Task: estimate the HSE06 result for a (100)-oriented ZnCdS2 surface [P-4m2] (17.7 Å film).
Answer: mean distance to the nearest neighbour 2.403 Å, distance between the film's outermost nuclei 16.48 Å and shortest distance between two atoms 2.287 Å

Task: estimate the r2SCAN result for the (100) surface of CaPt2Ga2 [I4/mmm] (4.1 Å film).
Answer: mean distance to the nearest neighbour 2.573 Å, distance between the film's outermost nuclei 2.115 Å and shortest distance between two atoms 2.477 Å